Calculated properties

Within r2SCAN+D3(BJ)-ATM, CsLiSeO4 (space group F-43m, no. 216) (remark: doubtful) is found to have a hole conductivity effective mass (directional harmonic mean) of 2.756 m_0. Within DFT (r2SCAN), Hf3Co2Si3 (space group Cmcm, no. 63) is found to have a DOS near EF (about ±0.4 eV) of 0.664 states/eV per atom. ordered Cd0.6Hg0.4Te (space group Imm2, no. 44) was studied in r2SCAN+D3(BJ), where its theoretical minimum direct energy gap equals 0.400 eV. Nb2Zr2B3 (space group C2/m, no. 12) was studied in hybrid DFT (HSE06), where its bulk modulus K equals 171 GPa. Mg2Cd3Se2Te3 (space group I-4m2, no. 119) was studied in hybrid DFT (HSE06), where its theoretical minimum direct energy gap equals 1.967 eV. Within vdW-DF-cx, a Sr_{Na} center (site 2 of 2) in Na2LiScCl6 (space group R3, no. 146) (1 out of 6) (remark: doubtful: it includes the strain energy of another functional's geometry) is found to have a ΔE_sub of -0.65 eV. Within DFT-PBEsol, a neutral Zr_{Ni} center in Zr3PtNi2Zn3 (space group P31m, no. 157) (27-atom simulation cell) is found to have a DOS near EF (about ±0.4 eV) of 0.697 states/eV per atom. Within r2SCAN+rVV10+SOC, Hf2TaS4Se2 (space group P-3m1, no. 164) is found to have a DOS near EF (about ±0.4 eV) of 0.256 states/eV per atom. Within HSE03, a slab model of the (100) surface of Y2Ge3N4O3 (approximately 8 Å thick, indexed in the ordered unit cell, with P on the outermost N sites) is found to have a theoretical band-gap energy of 0.57 eV. Within rVV10, ThOPo (space group P4/nmm) is found to have a bulk modulus K of 45 GPa. A Ge_{Ga} center in Cu2MnGaSe4 (space group I-42m, no. 121) (1 out of 4) was studied in hybrid DFT (HSE06), where its cell spin magnetic moment equals 17 μ_B and its largest local spin magnetic moment μ_spin equals 4.346 μ_B. The (11-20) surface of NaLuSe2 (space group R-3m) (10.0 Å film) was studied in hybrid DFT (HSE06), where its theoretical band-gap energy equals 2.61 eV. Within optB88-vdW, an As_{Se} center (site 2 of 2) in LaLuCu2O2Se2 (space group P4mm, no. 99) (1 out of 8) (remark: doubtful: it includes the strain energy of another functional's geometry) is found to have a ΔE_sub of 1.20 eV. A two-dimensional crystal of Ga4TeSeS2 (space group Pm, no. 6) (1 monolayer) was studied in HSE06+D3 (remark: doubtful), where its ionization potential (IP) equals 5.80 eV. Within rev-vdW-DF2, an Ag_{Zn} center (site 4 of 4) in MgZn2O3 (space group P3m1, no. 156) (1 out of 16) (remark: doubtful: it includes the strain energy of another functional's geometry) is found to have a ΔE_sub of 3.90 eV. The (100) surface of Pt2Cu5Ge (space group Pbam) (7.9 Å film) was studied in DFT-PBEsol, where its work function φ equals 4.68 eV.